Calculated properties

With PBE0@PBE, we obtain for LaLuAl<sub>2</sub>O<sub>6</sub> [Imm2] a computed minimum vertical band gap of 7.108 eV.

With TPSSh, we obtain for ZnHg<sub>2</sub>S<sub>2</sub>Se [Cmc2<sub>1</sub>] (on the lattice of CdHg2S2Se) a computed minimum vertical band gap of 0.701 eV.

Calculations on Co2Al3 [I4/mmm] with r²SCAN yield a unit cell dimension a of 2.924 angstrom, a lattice parameter c of 14.20 angstrom, a crystallographic density D<sub>x</sub> of 5.438 g cm⁻³ and a ⟨d<sub>NN</sub>⟩ of 2.432 angstrom.

With GGA-PBEsol, we obtain for a sheet of ordered PbS<sub>0.5</sub>Se<sub>0.5</sub> (+0.8% biaxial strain in its plane) (remark: doubtful) an electron band mass of 0.14 mₑ.

With mBEEF, we obtain for Hg<sub>3</sub>S<sub>2</sub>Te [Cc] (Cc order) (remark: doubtful: it includes the strain energy of another functional's geometry) a relative energy E<sub>rel</sub> (reference: Imm2 ordering) of -1.755 meV atom⁻¹.

Calculations on SiSn [Fm-3m] with WC (remark: doubtful: it includes the strain energy of another functional's geometry) yield a ΔE (vs. P3m1 phase) of 130.7 meV atom⁻¹.

Calculations on As<sub>4</sub>GeS<sub>8</sub> [F-43m] (at 4.5 GPa) with r²SCAN yield an average volume per atom of 20.8 A^3/atom.

Calculations on YAg<sub>4</sub>In [Cmmm] with PET-OMat-S (machine-learned potential) (remark: without LO-TO splitting) yield a highest optical phonon frequency at Γ of 214 cm^-1.

With r²SCAN, we obtain for Ga3AlN4 [P3m1] (+0.8% uniaxial strain along [0001]) a hole effective mass (harmonic mean over directions) of 0.634 mₑ, a strain-induced change in total energy of 0.762 meV atom⁻¹ and a σ (uniaxial, tension positive) of 2.943 GPa.

Calculations on C<sub>5</sub>H<sub>10</sub>N<sub>2</sub>O<sub>2</sub> [C2/c] with r2SCAN+D3(BJ) yield a hole effective mass (harmonic mean over directions) of 3.712 mₑ.

Calculations on ordered V<sub>3</sub>Sn<sub>0.5</sub>Ge<sub>0.5</sub> [Pm-3] with MS-PBEl yield an average volume per atom of 14.2 A^3/atom.

Calculations on Pd<sub>2</sub>Ni<sub>13</sub> [P-1] with HSE yield a computed electronic band gap of 0.00 eV.

Calculations on Zr<sub>2</sub>Nb<sub>2</sub>Cr<sub>6</sub>CoNi [P2/m] with GGA-PBEsol yield an average volume per atom of 13.7 A^3/atom.

Calculations on Ti<sub>8</sub>AsP<sub>3</sub>Sb<sub>4</sub> [I4/mmm] with MACE-MPA-0 (machine-learned potential) yield a formation enthalpy of -0.57 eV atom⁻¹.

Calculations on Cs2SnGeI6 [R3m] (-1% uniaxial strain along [11-20]) with GGA-PBEsol yield a strain-induced change in total energy of 0.293 meV atom⁻¹ and a σ (uniaxial, tension positive) of -0.210 GPa.

Calculations on AlBNP [C2/m] (at 5 GPa) with r2SCAN+rVV10 yield an average volume per atom of 12.2 A^3/atom.

With PET-OMat-S (machine-learned potential), we obtain for ZnInGaSe<sub>2</sub>Te<sub>2</sub> [C2] a formation enthalpy of -0.50 eV atom⁻¹.

With r²SCAN, we obtain for BaPt<sub>2</sub>Ge [P6<sub>3</sub>/mmc] an average volume per atom of 23.6 A^3/atom.

With LDA, we obtain for Na<sub>2</sub>AuCuSe<sub>2</sub> [C2/m] a formation enthalpy of -0.43 eV atom⁻¹.

With PET-OMat-S (machine-learned potential), we obtain for Sr<sub>2</sub>ZrTaO<sub>6</sub> [Fm-3m] (-1.5% uniaxial strain along [110], other dimensions held) a strain-induced change in total energy of 2.566 meV atom⁻¹ and a σ (uniaxial, tension positive) of -3.933 GPa.

Calculations on VNO<sub>5</sub> [P4/nmm] with SevenNet-0+D3(BJ) (machine-learned potential) yield a lowest optical phonon frequency at Γ (imaginary shown as negative) of -46.11 cm^-1.

With LDA, we obtain for Li<sub>5</sub>RhO<sub>4</sub> [C2/m] an average volume per atom of 9.6 A^3/atom.

Calculations on SbGaN<sub>2</sub> [R-3m] with LDA yield a formation enthalpy of 0.08 eV atom⁻¹.

Calculations on lithium disulfide (LiS) [P6<sub>3</sub>/mmc] with r²SCAN yield a formation enthalpy of -1.10 eV atom⁻¹.

Calculations on Sn<sub>3</sub>MgS<sub>4</sub> [Pm-3m] with r²SCAN yield a near-Fermi-level density of states (DOS, window half-width ≈ 0.2 eV) of 0.022 states/eV per atom, a G<sub>H</sub> of 35.08 GPa, a Young's modulus (Voigt–Reuss–Hill average) of 88.56 GPa, a single-crystal elastic constant C11 of 147.4 GPa, a single-crystal elastic constant C12 of 19.45 GPa and a single-crystal elastic constant C44 of 22.91 GPa.

Calculations on Al5PAs4 [Imm2] with LAK (remark: doubtful: it includes the strain energy of another functional's geometry) yield a formation enthalpy of -0.61 eV atom⁻¹.

With GLLB-SC, we obtain for C<sub>4</sub>H<sub>4</sub>Cl<sub>2</sub>HgN<sub>2</sub> [C2/c] a hole effective mass (harmonic mean over directions) of 1.941 mₑ.

With vdW-DF2, we obtain for ZrSeTe [P2<sub>1</sub>/m] (remark: doubtful: it includes the strain energy of another functional's geometry) a relative energy E<sub>rel</sub> (reference: C2/m ordering) of 5.262 meV atom⁻¹.

Calculations on C<sub>13</sub>H<sub>16</sub>Ru [P2<sub>1</sub>2<sub>1</sub>2<sub>1</sub>] (at 4 GPa) with HSE06+D3 yield an electron band mass of 3.38 mₑ.

Calculations on V<sub>3</sub>Zn [Pm-3m] (on the lattice of V3Ag) with GGA-PBEsol yield a near-Fermi-level density of states (DOS, window half-width ≈ 0.2 eV) of 1.455 states/eV per atom, an average electron speed at the Fermi level of 2.349 10⁵ m/s, a spin polarisation of the electronic states near the Fermi level of -5.10 % and a maximum spin magnetic moment on a single atom of 0.267 Bohr magnetons.

With LDA, we obtain for Sr<sub>2</sub>SnTe<sub>3</sub> [P-3m1] an electron band mass of 0.21 mₑ.

With HSE, we obtain for NiZr4N5 [I4/m] an average volume per atom of 11.5 A^3/atom.